Computed values

tetragonal BaAg2S2 in I4/mmm / DFT (r2SCAN) / electron effective mass: 0.25 m0
Bi2GeSe4 in R-3m / HSE06 with spin–orbit coupling / electron effective mass: 0.17 m0
hexagonal FrKPo2 in P-6m2 / r²SCAN+rVV10 / electron effective mass: 0.24 m0
cubic Cs2YGaI6 in Fm-3m / r²SCAN+rVV10 / electron effective mass: 1.00 m0
high-pressure hexagonal Li2CO3 / DFT (r2SCAN) / electron effective mass: 1.40 m0
triclinic Na7Fe3O8 in P-1 / r²SCAN+U / electron effective mass: 0.65 m0
monoclinic Sr2MgBr6 in P21/c / r²SCAN+rVV10 / electron effective mass: 0.31 m0
hexagonal KMgP3O9 in P-6c2 / DFT (r2SCAN) / electron effective mass: 0.54 m0
rhombohedral Cs4RbK3Br8 in R-3m / r²SCAN+rVV10 / electron effective mass: 0.39 m0
AcNbVO6 in C2 / r²SCAN+U / electron effective mass: 14.00 m0
Ba2LaBiO6 in C2/m / DFT (r2SCAN) / electron effective mass: 0.50 m0
Pb3Ti2O7 in I4/mmm / DFT (r2SCAN) / electron effective mass: 0.75 m0
monoclinic KNaAuP in P21/m / r²SCAN+rVV10 / electron effective mass: 0.21 m0
CrTeCl in P3m1 / r²SCAN+rVV10 / electron effective mass: 2.20 m0
chalcophanite (ZnMn3O7·3H2O) / r²SCAN+U+rVV10 / electron effective mass: 3.10 m0
monoclinic KSn2Se4 in Cm / r²SCAN+rVV10 / electron effective mass: 0.71 m0
Rb2TeS2 in Cmc21 / r²SCAN+rVV10 / electron effective mass: 0.61 m0
Pb2PoI2 in R-3m / r²SCAN+rVV10 / electron effective mass: 0.26 m0
trigonal NaLiNbCl6 in P-31c / r²SCAN+rVV10 / electron effective mass: 4.30 m0
orthorhombic BaLaCuS3 in Pnma / r²SCAN+rVV10 / electron effective mass: 0.67 m0
orthorhombic KCuPuS3 in Cmcm / DFT (r2SCAN) / electron effective mass: 7.40 m0
K3NbSe4 in Pnma / r²SCAN+rVV10 / electron effective mass: 2.30 m0
kilchoanite (Ca3Si2O7) / DFT (r2SCAN) / electron effective mass: 0.53 m0
tetragonal LiCdAsS4 in I-4 / r²SCAN+rVV10 / electron effective mass: 1.30 m0
orthorhombic Y2SiO4S in Pbcm / DFT (r2SCAN) / electron effective mass: 0.78 m0
monoclinic Ba2Cd(BO3)2 in C2/m / DFT (r2SCAN) / electron effective mass: 0.48 m0
cubic BaTiF6 in Fm-3m / DFT (r2SCAN) / electron effective mass: 9.30 m0
orthorhombic RaPoI in Immm / r²SCAN+rVV10 / electron effective mass: 0.27 m0
monoclinic MnSb4Se7 in Cm / r²SCAN+rVV10 / electron effective mass: 0.22 m0
Ca2Cu(PO4)2 in P-1 / DFT (r2SCAN) / electron effective mass: 17.00 m0
orthorhombic BiCd2O2(PO4) in Cmc21 / DFT (r2SCAN) / electron effective mass: 1.00 m0
monoclinic C8H12N6O7 in P21 / r²SCAN+rVV10 / electron effective mass: 13.00 m0